Simulation summary

Crystal & Space group & Theory & Result \\
\hline
Y4Pd2ZnGa & R-3m & GGA-PBEsol & atomic volume 21 A^3/atom \\
Cd₂Ag₄Si₂SeSTe₆ & P1 & r²SCAN & E$_{f}$ -0.3 eV/atom \\